First-principles data

adsorbate-free W(110), surface W atom (bonded to 10 W, and to Cl of the adsorbate; level with the adsorbate-free surface's top heavy atom; one of 2 alike) beside the adsorbed product of the step TiCl4 → TiCl3* + Cl*, adsorbed at an areal density of 0.88/nm² by r2SCAN+rVV10 (remark: the product may have lower forms) → shortest bond length W-W 2.69 Å, longest bond length W-W 3.17 Å, bond length W-Cl (to the adsorbate) 2.57 Å